{"formula": "CH3O on Mo(110) with 6.2 preadsorbed I atoms per nm²", "case": "lateral cell area: 1.12 nm²", "xc": "rev-vdW-DF2", "shortest bond from adsorbate O to surface Mo [Å]": 2.12, "C-H bond length within the adsorbate [Å]": 1.10, "C-O bond length within the adsorbate [Å]": 1.44}